DFT results

According to r²SCAN+rVV10, Be₂CdGe₅As₂Te₂ (P4̄m2) has a magnetic moment of 0.00 μB per atom.

At the r2SCAN level, a (100)-oriented Cs₂CuAsSe₄ surface (I4̄) shows an ionization energy of 4.85 eV.

At the r2SCAN level, Ni₂GeTe (R3m) (remark: the magnetic order is undecided) shows a largest atomic moment of 0.71 μB, a magnetisation of 0.01 T, a size of the spin polarisation at Fermi level of 2 % and a lead of parallel spins over the best other order of 2 meV per magnetic atom.

At the r2SCAN level, a (111)-oriented Ni₃IrN surface (Pm3̄m) shows a surface energy of 1.97 J/m².